First-principles data

| Compound | Space group | System | Theory | Change in volume [%] |
|---|---|---|---|---|
| HfTiSr₂O₆ | P4/mmm | at 6 GPa | GGA-PBE | -3.353 |
| rutile TaO2 | P42/mnm | at 6 GPa | GGA-PBEsol | -2.067 |